First-principles data

## a single Mo adatom on Cu(111) with Ga in a quarter of its top layer
r2SCAN+rVV10 results
remark: the added element's arrangement is assumed
d_min(adatom–Cu) at the saddle point of the lowest-energy hopping path: 2.47 Å
vertical distance above the clean surface's outermost atom at the saddle of the minimum-barrier hop: 1.92 Å
atoms-in-molecules (AIM) charge at the saddle point of the minimum-barrier hop: 0.39 e
size of the adatom's Hirshfeld spin moment at the activated state of the easiest hop: 4.10 μ_B